[ωB97M-V/SMD//B3LYP-D4] the aqueous cleavage of the Si-O bond of Si(CH2CH2CF3)(OH)2-OSiH3 (a cluster model of a low-k film or a silane's monolayer) by OH⁻, 3 further explicit waters, etchant at 1 mol/L, associative path (remark: this method missed its lab check): free energy of activation ΔG_act (25 °C, max. rise from reactants or any prior minimum) = 49.8 kJ/mol, log10 of the per-bond transition state theory rate in s⁻¹ at 25 °C in 1 M etchant = 4.1, log10 of the bimolecular Eyring rate constant per bond (L mol⁻¹ s⁻¹, 25 °C, dilute limit) = 5.2
[PBEsol on HSE06 geometries] α-Al2O3 in R-3c, Ga on Al's site next to a vacancy of Al, charge -1, spin 1, about C1 symmetry, nucleus: Al with 6 O at 1.83 to 1.96 Å, 8.25 Å from the atom with the most spin: e²qQ/h of ²⁷Al = -2.17 MHz, spin-up minus spin-down electron count in the atom's Voronoi cell = -0.004 electrons
[HSE06-D3(BJ)//r²SCAN+rVV10 with a ωB97M-V cluster correction] Ge(100)-2×1 with the dangling bond of every dimer atom saturated by one H, etch step (*Ge)2(*GeH)GeBr + H2O(g) → (*Ge)2GeBr(OH) + *GeH2 (H2O breaking the Ge-Ge dimer bond), lateral cell size: 1.28 nm² (remark: r2SCAN+rVV10 missed its lab check on barriers): forward barrier from the adsorbed state = 1.43 eV, saddle-point energy relative to the separated-reactant asymptote = 1.18 eV, back-reaction barrier = 1.25 eV, overall Ea (max. rise from any state to a later state) = 1.43 eV
[r²SCAN with semicore states] Ga-Zn-O in the amorphous phase (Ga:Zn at. ratio 1:2), Zn atom (bonded to 4 O at 1.86 to 2.21 Å), defect-free, melt-quenched sample 4 (remark: such values missed their lab check; a learned potential made the glass): ⁶⁷Zn NQCC (C_Q) = 46.8 MHz
[HSE06 (partly with r²SCAN force constants) + T-matrix and Boltzmann transport] sphalerite zinc selenide, H dopant on a Se site, q = +1, H relaxed off-site, no electron–phonon scattering, defect density 1e20 cm⁻³ (remark: the same calculation in r2SCAN missed its lab check on dopants that give free carriers; the defect's scattering is probably a little low): lattice thermal conductivity at 300 K with defect scattering from force-constant changes only = 9.11 W/m·K
[BEEF-vdW on rev-vdW-DF2 geometries] pristine (111) facet of Al, ordered monolayer of the carboxylic acid C12H24O3 (R-COOH → RCOO* + ½ H2, R = 11-hydroxyundecyl), surface density 4.84 molecules per nm², 1 in each cell (remark: not checked against measurements): φ (uncoated substrate) = 4.32 eV
[r²SCAN molecular dynamics] Sb2Te3 (antimony telluride), recoiling Sb atom, tetradymite, 6 × Te coordination, 140-atom box at 0 K, r2SCAN+rVV10 equilibrium lattice, recoil about 3° off [10-10] and 42° off a bond, impact parameter 2.1 Å to the Te atom 2.4 Å downstream (remark: not checked against measurements): stored energy E_stored of the relaxed displacement damage from a primary knock-on atom of 9.95 eV = 1.12 eV
[harmonic transition-state theory on optB88-vdW//rev-vdW-DF2] (CH3)3CNH2(ads) → CH3C(CH2)(CH3)NH2(ads) + H(ads) on Mo(110) at a C6H6 precoverage of 1.7 nm⁻², periodic surface cell of 1.75 square nanometres (remark: the same calculation in rev-vdW-DF2 missed its lab check on clean surfaces' barriers; may be too fast, as any rise to the separated fragments isn't counted): lg(k_fwd/s⁻¹) at 200 °C = 6.4, lg(k_fwd/s⁻¹) at 300 °C = 7.4, lg(k_fwd/s⁻¹) at 400 °C = 8.1